Calculated properties

With RPBE, we obtain for YCu₆In₆ in Immm (remark: +0.88 eV on another face) an adsorption energy of COOH less that of HCOO by RPBE of 1.454 eV.